Computed values

We ran HISS on a carbon dangling bond back-bonded to three silicon atoms near the interface of SiO2 on the polar basal faces of 4H-SiC (model #2) (0.9 Å from the SiO2/4H-SiC(000-1) C-face interface (interface 2), on the 4H-SiC side) (remark: one site in one model; one charge is only metastable; the same calculation in HSE06 failed its lab check) and found that its transition level above valence band of 4H-SiC (+1/0) is -0.22 eV.
We ran HSE06 on a V_O centre in the near-interface region of the Al2O3/4H-SiC(0001) system (Al2O3/4H-SiC interface #1 (Si-face, (0001)), 2.9 Å on the amorphous Al2O3 side, bonded to 3 Al) (remark: one site in one model; a metastable level; includes a wider rearrangement of the stack; not converged with the cell's size; a lower structure may be missing; this method missed its lab check) and found that its transition level above valence band of 4H-SiC (+2/+1) is 2.67 eV, its transition level below conduction band of 4H-SiC (+2/+1) is 0.46 eV, its transition level above valence band of amorphous Al2O3 (+2/+1) is 4.55 eV and its transition level below conduction band of amorphous Al2O3 (+2/+1) is 0.89 eV.